DFT results

Within r2SCAN, the (210) surface of Nb13In3 in Fm-3 is found to have a γ<sub>surf</sub> of 2.21 J m-2.
CrB-type VB(131) in Cmcm was studied in PBEsol, where its γ<sub>surf</sub> equals 4.12 J m-2.
Ga<sub>2</sub>GeTe(102) in I-42d was studied in PBEsol, where its γ<sub>surf</sub> equals 0.61 J m-2.
Ag<sub>2</sub>Ga<sub>2</sub>Te<sub>3</sub>S(11-1) in C2 was studied in r2SCAN, where its γ<sub>surf</sub> equals 0.30 J m-2.
Within r2SCAN, Be<sub>2</sub>GeSiP<sub>4</sub>(101) in I-4 is found to have a γ<sub>surf</sub> of 1.22 J m-2.
Y<sub>4</sub>BiTe<sub>7</sub>(111) in P-4m2 was studied in r2SCAN+rVV10, where its γ<sub>surf</sub> equals 0.51 J m-2.
The (105) surface of Sc3SbTe2 in Immm was studied in r2SCAN, where its γ<sub>surf</sub> equals 0.54 J m-2.
TlBi<sub>2</sub>O<sub>6</sub>(110) in P4<sub>2</sub>/mnm was studied in r2SCAN, where its γ<sub>surf</sub> equals 0.66 J m-2.
Within r2SCAN, Cu<sub>2</sub>AlS<sub>3</sub>(110) in Cc is found to have a γ<sub>surf</sub> of 0.57 J m-2.
Ca<sub>2</sub>Fe<sub>2</sub>N<sub>3</sub>(11-1) in C2/m was studied in r2SCAN, where its γ<sub>surf</sub> equals 1.00 J m-2.
La<sub>2</sub>Ti<sub>2</sub>O<sub>7</sub> pyrochlore(110) was studied in r2SCAN, where its γ<sub>surf</sub> equals 0.95 J m-2.
Ag<sub>6</sub>Zn<sub>7</sub>(02-21) in R-3m was studied in r2SCAN, where its γ<sub>surf</sub> equals 1.07 J m-2.
The (100) surface of Sn₄Pd₂Pr in Cmcm, orthorhombic was studied in r2SCAN+rVV10, where its γ<sub>surf</sub> equals 1.08 J m-2.
Within r2SCAN+rVV10, the (100) surface of thiospinel CuIr2S4 in Fd-3m is found to have a γ<sub>surf</sub> of 1.14 J m-2.
MgMnB<sub>2</sub>O<sub>5</sub>(10-2) in P-1 was studied in r2SCAN+U, where its γ<sub>surf</sub> equals 0.51 J m-2.
The (310) surface of BaBiO3 in Pm-3m was studied in PBEsol (remark: perhaps lowered by a distortion), where its γ<sub>surf</sub> equals 0.52 J m-2.
The (110) surface of InGaBi2 in I-42d was studied in r2SCAN+rVV10, where its γ<sub>surf</sub> equals 0.47 J m-2.
Within r2SCAN+rVV10, ScHf<sub>2</sub>N<sub>3</sub>(10-13) in P-3m1 is found to have a γ<sub>surf</sub> of 2.26 J m-2.
CdGeN<sub>2</sub>(100) in Pna2<sub>1</sub> was studied in r2SCAN, where its γ<sub>surf</sub> equals 1.48 J m-2.
Within r2SCAN, the (10-11) surface of Ti3SiC2 in P63/mmc is found to have a γ<sub>surf</sub> of 2.32 J m-2.
Within r2SCAN+rVV10, the (001) facet of MoO(PO<sub>4</sub>) in P4/n is found to have a γ<sub>surf</sub> of 0.36 J m-2.
HfTiN(01-12) in P3m1 was studied in PBEsol, where its γ<sub>surf</sub> equals 2.14 J m-2.
Within r2SCAN, TaW<sub>5</sub>(110) in Cmmm is found to have a γ<sub>surf</sub> of 3.79 J m-2.
Sr<sub>2</sub>YTaO<sub>6</sub>(10-1) in P2<sub>1</sub>/c was studied in r2SCAN, where its γ<sub>surf</sub> equals 1.26 J m-2.
Within r2SCAN+rVV10, NiAs-type ScTe(10-10) is found to have a γ<sub>surf</sub> of 0.81 J m-2.
Within r2SCAN, the (100) surface of γ′-Fe4N in Pm-3m is found to have a γ<sub>surf</sub> of 1.90 J m-2.
Pb<sub>3</sub>Te<sub>4</sub>(01-18) in R-3m was studied in r2SCAN+rVV10 (remark: perhaps lowered by a distortion), where its γ<sub>surf</sub> equals 0.32 J m-2.
Within r2SCAN, Rb<sub>4</sub>CdBr<sub>6</sub>(05-54) in R-3c is found to have a γ<sub>surf</sub> of 0.19 J m-2.
Within r2SCAN, Sc<sub>2</sub>Ni<sub>3</sub>Be(20-23) in P6<sub>3</sub>/mmc (no spin) is found to have a γ<sub>surf</sub> of 1.95 J m-2.
The (102) surface of Na2AsTe2 in P212121 was studied in r2SCAN+rVV10, where its γ<sub>surf</sub> equals 0.33 J m-2.
Within r2SCAN, Na<sub>5</sub>Ca<sub>2</sub>(10-17) in R-3m is found to have a γ<sub>surf</sub> of 0.29 J m-2.
Within r2SCAN, the (121) surface of orthorhombic ZnSnN2 in Pna21 (remark: may be polar) is found to have a γ<sub>surf</sub> of 1.72 J m-2.